Simulation summary

crystal	space group	case	functional	energy of substitution [eV]
ordered Hf0.5Zr0.5NbSi	I4mm	substitutional Al impurity at the Si site (AlSi) (next to 4 Hf, 4 Nb and 1 Zr), substituted fraction x = 1/10	DFT (PBEsol)	1.52
infinite-layer SrCuO2	P4/mmm	Ag substituting for Cu, 1 in 8	r2SCAN meta-GGA	1.13